Calculated properties

PBEsol gives PbSnIn2 (No. 119) (ε = +2% along [010], all other strain components zero) (remark: doubtful) an average electron speed at the Fermi level of 9.701 10⁵ m/s.
HISS+SOC gives La3CSn (Pm-3m) a N(E) within ~0.2 eV of EF of 0.392 states/eV per atom.
HSE06 gives YSi2TaO8 (No. 119) (remark: doubtful: it includes the strain energy of another functional's geometry) a ΔHf of -3.08 eV per atom.
r2SCAN+SOC predicts that AgScY2 (No. 99) has a computed electronic band gap of 0.00 eV.
r²SCAN predicts that hafnium disulfide (No. 29) has a lattice parameter along the a axis of 6.372 Å, a b of 6.054 Å, a lattice constant c of 6.153 Å, a density ρ of 6.789 g cm⁻³ and an average nearest-neighbor distance of 2.526 Å. Measurements on HfS2 (P-3m1) find a density of 6.03 g/cm³.
HSE06 gives MgCu2PbTe4 (I-42m) a ΔHf of -0.39 eV per atom.
r2SCAN-L gives SnGe2STe2 (P3m1) a ΔHf of -0.18 eV per atom.
HSE06 predicts that Zn2Hg2MgS5 (No. 44) (remark: without LO-TO splitting) has a highest-frequency Γ mode without LO–TO splitting of 381 cm^-1.
PBEsol predicts that Al2Ga2N3As (No. 35) has a ΔHf of -0.54 eV per atom.
PBEsol gives GeSi13 (No. 160) an elastic modulus C13 of 43.21 GPa, an elastic modulus C33 of 189.2 GPa, an elastic modulus C44 of 55.20 GPa, a Poisson's ratio from the Hill-averaged bulk and shear moduli of 0.229, a calculated Vickers hardness (empirical relation) of 9.194 GPa and a vL (polycrystal) of 8.212 km s⁻¹.
r²SCAN gives PbGe3Si2N8 (R-3m) a computed electronic band gap of 1.16 eV.
r²SCAN predicts that Mo4TaSc (No. 216) has a density ρ of 9.684 g cm⁻³, an average nearest-neighbor distance of 2.796 Å, a lattice parameter along the a axis of 7.478 Å and an average nearest-neighbor distance at the 16-coordinate Ta site of 3.135 Å.
PET-OMat-S (machine-learned potential) gives TiNiCuAl (P63mc) a volume per atom of 13.7 Å³ per atom.
r²SCAN predicts that KBa2SbO (P4/mmm) has a volume per atom of 30.8 Å³ per atom.
PBEsol predicts that GaAl6BN8 (P-4m2) has an elastic modulus C33 of 304.4 GPa, an elastic modulus C44 of 184.9 GPa, a Poisson's ratio from the Hill-averaged bulk and shear moduli of 0.248, a calculated Vickers hardness (empirical relation) of 19.46 GPa, a vL (polycrystal) of 10.20 km s⁻¹ and a transverse elastic wave velocity in the polycrystal of 5.901 km s⁻¹.
r²SCAN gives LaRhAu2 (I4/mmm) a lattice parameter along the a axis of 4.032 Å, a lattice constant c of 9.737 Å, a density ρ of 13.34 g cm⁻³ and an average nearest-neighbor distance of 2.851 Å.